First-principles data

copper niobate (P-1, #2) was studied in r²SCAN, where its effective mass of electrons equals 6.80 m_0. Within HSE, weberite-type O7Sm3Ta (C2221, #20) (remark: 4f levels left out) is found to have a computed energy band gap of 5.12 eV.